Crystal & Case & Theory & Remark & Log10 of the high-pressure rate constant in s⁻¹ (200 °C) & Log10 of the high-pressure rate constant in s⁻¹ (300 °C) & Log10 of the high-pressure rate constant in s⁻¹ (400 °C) \\
\hline
gas-phase reaction Ta(iPr)Cl4 → TaHCl4 + propene & - & transition-state theory on ωB97M-V//PBE0-D3(BJ) & not checked against measurements; the saddle lies below the separated products & 1.7 & 3.6 & 5.0 \\
gas-phase reaction SiH3Et → SiH2 + C2H6 & - & transition-state theory on ωB97M-V//PBE0-D3(BJ) & not checked against measurements & -18.8 & -13.1 & -9.1 \\
the gas-phase reaction Si(nBu)(NMe2)3 → SiH(NMe2)3 + C4H8 & C4H8: 1-butene & transition-state theory on PBE0-D3(BJ) & not checked against measurements & -24.5 & -18.0 & -13.4 \\
the gas-phase reaction PH2(OH) → PH + H2O & - & transition-state theory on r2SCAN-D4//PBE0-D3(BJ) & not checked against measurements; the products need a change of spin & -15.5 & -10.4 & -6.8 \\
the gas-phase reaction SiH3(OEt) → SiH3(OH) + C2H4 & - & transition-state theory on ωB97M(2)//PBE0-D3(BJ) & not checked against measurements & -15.8 & -10.6 & -6.9 \\
the gas-phase reaction Nb(NtBu)(NEt2)3 → Nb(NtBu)H(NEt2)2 + EtN=CHMe & - & transition-state theory on PBE0-D3(BJ) & not checked against measurements; the saddle lies below the separated products & -6.4 & -3.0 & -0.6 \\
the gas-phase reaction SiH2Br2 → SiHBr + HBr & - & transition-state theory on ωB97M-V & not checked against measurements & -16.0 & -10.7 & -7.0 \\
gas-phase reaction BH2(CF3) → BH + CHF3 & - & transition-state theory on CCSD(T)//PBE0-D3(BJ) & not checked against measurements & -30.1 & -22.5 & -17.1 \\
gas-phase reaction Ta(NtBu)(OiPr)3 → Ta(NtBu)H(OiPr)2 + Me2CO & - & transition-state theory on ωB97M(2)//PBE0-D3(BJ) & not checked against measurements; the saddle lies below the separated products & -7.1 & -3.4 & -0.8 \\
gas-phase reaction GeH3(nPr) → GeH2 + C3H8 & - & transition-state theory on ωB97M-V//PBE0-D3(BJ) & not checked against measurements & -14.1 & -9.2 & -5.8 \\
gas-phase reaction BiH3 → BiH + H2 & - & transition-state theory on ωB97M-V//PBE0-D3(BJ) & not checked against measurements; the products need a change of spin & 1.7 & 3.8 & 5.3 \\
the gas-phase reaction SnH3(iPr) → SnH2 + C3H8 & - & transition-state theory on ωB97M(2)//PBE0-D3(BJ) & not checked against measurements & -11.3 & -7.0 & -3.9 \\